Simulation summary

crystal, case, method, remark, result
La on Si's site with added H near the interface of nitrided SiO2 on the polar faces of 4H-SiC, "Si-face 4H-SiC(0001)/nitrided SiO2 interface 1, 2.9 Å on the 4H-SiC side", DFT-r2SCAN, one site in one model; a broken-symmetry spin state; not checked against measurements, "binding energy with respect to atomic H (positive = exothermic binding), q = +2 → +2 2.35 eV"
C on O's site with added H near the interface of amorphous Al2O3 on β-Ga2O3(-201), 3.4 Å into the β-Ga2O3 from interface 1, DFT-r2SCAN, one site in one model; not checked against measurements, "binding energy with respect to atomic H (positive = exothermic binding), q = +2 → +2 2.85 eV; binding energy with respect to atomic H (positive = exothermic binding), q = +1 → +1 3.59 eV; binding energy with respect to atomic H (positive = exothermic binding), q = 0 → 0 3.97 eV; binding energy with respect to atomic H (positive = exothermic binding), q = -1 → -1 4.10 eV; binding energy (positive if bound) relative to a free H atom (Fermi level at the CBM of β-Ga2O3) 4.10 eV"
two-Si-coordinated N dangling bond with extra H near the interface of Si3N4 and the polar faces of GaN, "2.7 Å inside the a-Si3N4 layer, measured from interface 1 with the Ga-face (0001) of GaN", DFT-r2SCAN, one site in one model; a lower structure may be missing; not checked against measurements, "H removal energy referenced to the free atom at EF = (Ec + Ev)/2 of GaN (positive if bound) 4.27 eV; energy gain on capture of a neutral H atom from vacuum (Fermi level at the GaN conduction-band minimum, positive if exothermic) 3.09 eV"
an O vacancy with added H near the interface of amorphous HfO2 on amorphous In2O3, 5.4 Å into the amorphous HfO2 from interface 1, HISS, one site in one model; the defect moves or rebonds away from this site; a lower structure may be missing; the passivant doesn't stay bonded at the defect; includes a wider rearrangement of the stack; not checked against measurements, "hydrogen binding energy (positive when bound, relative to the free atom) for EF at the top of the valence band of amorphous In2O3 5.86 eV; binding energy of H relative to a free H atom (positive if bound), Fermi level at midgap of amorphous In2O3 4.38 eV; binding energy of H relative to a free H atom (positive if bound), Fermi level at the CBM of amorphous In2O3 2.90 eV"
Cu_Ga-H complex near the a-HfO2/a-InGaZnO4 interface, 3.1 Å from interface 1 on the amorphous InGaZnO4 side, DFT-HSE06, one site in one model; not checked against measurements, "binding energy with respect to atomic H (positive = exothermic binding), q = 0 → 0 5.02 eV; hydrogen binding energy (positive when bound, relative to the free atom) for EF at the top of the valence band of amorphous InGaZnO4 5.90 eV; binding energy of H relative to a free H atom (positive if bound), Fermi level at midgap of amorphous InGaZnO4 5.02 eV; binding energy of H relative to a free H atom (positive if bound), Fermi level at the CBM of amorphous InGaZnO4 3.71 eV"